Computed values

- U2W (space group I4/mmm), neutral U-on-W antisite, 27-atom cell, W-rich: r2SCAN meta-GGA E_f -0.4 eV
- beryllium indium aluminum selenide (BeInAlSe4) (space group I-4, tetragonal), neutral V_{Be}, 56-atom supercell, elemental reference states: r²SCAN+SOC (remark: doubtful: it includes the strain energy of another functional's geometry) E_f 3.3 eV
- barium platinum arsenide (Ba2Pt8As) (space group Cm, monoclinic), neutral V_{Ba}, 33-atom supercell, elemental reference states: HSE06 hybrid DFT (remark: doubtful: it includes the strain energy of another functional's geometry) E_f 5.0 eV
- intermetallic Au3Zn13 (space group Amm2, orthorhombic), neutral V_{Zn} (site 1 of 7), 32-atom host supercell, Zn-rich regime: r²SCAN+SOC (remark: doubtful: it includes the strain energy of another functional's geometry) E_f 0.1 eV
- vanadium phosphide (V5P3) (space group P6_3/mcm, hexagonal), neutral C_{i}, 32-atom host supercell, P-rich regime: DFT-LDA (remark: doubtful: it includes the strain energy of another functional's geometry) E_f -1.5 eV
- Zr5Ge3O (space group P6_3/mcm, hexagonal), neutral V_{Zr} (8-fold site), 36-atom supercell, elemental reference states: r²SCAN+D3(BJ)-ATM E_f 2.6 eV
- Mo3ReS7Te (space group Pm, monoclinic), neutral V_{S} (site 6 of 7), 24-atom supercell, elemental reference states: SevenNet-l3i5 (machine-learned potential) (remark: doubtful: it includes the strain energy of another functional's geometry) E_f 2.6 eV
- NaAuS2O8 (space group P2_1/c, monoclinic), neutral V_{O} (site 1 of 4), 48-atom supercell, elemental reference states: DFT (PBEsol) E_f 2.3 eV
- intermetallic La3Pd2CuIn3 (space group P31m, trigonal), neutral V_{In}, 27-atom supercell, elemental reference states: DFT (PBEsol) E_f 1.9 eV
- intermetallic Yb5Cu2Cd (space group I4/mcm, tetragonal), neutral V_{Cd}, 32-atom supercell, elemental reference states: r2SCAN meta-GGA E_f 1.6 eV
- intermetallic TaNbWAl9 (space group Fmm2, orthorhombic), neutral Ta_{Al} (next to 8 Al, 1 Nb, 1 Ta and 2 W), 36-atom supercell, elemental reference states: rMS-RPBEl (remark: doubtful: it includes the strain energy of another functional's geometry) E_f 0.7 eV
- ScAl2N3 (space group P3m1), neutral Al vacancy (site 2 of 4), 48-atom cell, from the pure elements: SevenNet-0 (machine-learned potential) E_f 8.4 eV
- intermetallic HfIrAl5 (space group P4/mmm, tetragonal), neutral Ir_{Al} (11-fold site), 56-atom supercell, elemental reference states: r²SCAN-L (remark: doubtful: it includes the strain energy of another functional's geometry) E_f -0.4 eV
- Ti4C3O (space group Cmmm), neutral C vacancy (site 1 of 2), 32-atom cell, from the pure elements: SevenNet-l3i5 (machine-learned potential) E_f 2.2 eV
- intermetallic RuZnSn4 (space group I4/mcm, tetragonal), neutral V_{Sn}, 24-atom supercell, elemental reference states: PET-MAD-S 1.6 (machine-learned potential) E_f 0.6 eV
- Be2Zn3SSe4 (space group Cm, monoclinic), neutral S_{i}, 30-atom supercell, elemental reference states: HSE06 hybrid DFT (remark: doubtful: it includes the strain energy of another functional's geometry) E_f 1.5 eV
- magnesium platinum aluminum silicide (Mg2Pt4AlSi3) (space group P-4m2, tetragonal), neutral V_{Pt} (site 1 of 3), 40-atom supercell, elemental reference states: HSE06 hybrid DFT (remark: doubtful: it includes the strain energy of another functional's geometry) E_f 2.1 eV
- intermetallic V3Co13 (space group Amm2, orthorhombic), neutral Co_{V} (next to 10 Co and 2 V), 32-atom host supercell, V-rich regime: MACE-MPA-0 (machine-learned potential) E_f 0.1 eV
- NbMoPt2Al4 (space group Pmm2), neutral Al vacancy (site 4 of 4), 32-atom cell, from the pure elements: r²SCAN+SOC (remark: doubtful: it includes the strain energy of another functional's geometry) E_f 1.9 eV
- AlOCl, neutral Cl vacancy in a sheet, 24-atom cell, from the pure elements: r2SCAN meta-GGA E_f 3.9 eV
- Zr5Ge3N (space group P6_3/mcm, hexagonal), neutral V_{N}, 36-atom supercell, elemental reference states: r2SCAN meta-GGA E_f 3.3 eV
- MgTi2Rh3 (space group P4/mmm), neutral Rh vacancy (next to 4 Mg, 6 Rh and 4 Ti), 24-atom cell, from the pure elements: HSE06 hybrid DFT (remark: doubtful: it includes the strain energy of another functional's geometry) E_f 2.7 eV
- TiSi7C8 (space group Cm, monoclinic), neutral Ti_{i}, 64-atom supercell, elemental reference states: r2SCAN meta-GGA (remark: doubtful: the cell isn't fully relaxed) E_f 4.7 eV
- Ti2FeAl3 (space group P63/mmc), neutral Ti vacancy, 36-atom cell, from the pure elements: MACE-MPA-0 (machine-learned potential) E_f 2.3 eV